DFT results

ordered PbZr0.5Ti0.5O3 in Pmm2, F on the O site (next to 2 Ti), doped with 16.7% fluorine / r²SCAN / total magnetic moment per cell: 0.969 μ_B / maximum local spin moment: 0.861 μ_B
MgCd2SSe2 in Immm, neutral Cd-site vacancy, 30-atom supercell, referenced to the pure elements / WC (remark: doubtful: it includes the strain energy of another functional's geometry) / formation energy E_f: 2.40 eV
MnCo3Ga4 (110) surface in P4/mmm, film thickness 3.9 Å / GGA-PBEsol / surface energy: 1.84 J m⁻²
Ga5As3Te3 in Pmm2, neutral Te-site vacancy (3-fold site), 66-site supercell / r²SCAN / mean radial displacement of the defect's first coordination shell (positive outward): -0.638 Å / maximum host-atom displacement Δr_max: 0.926 Å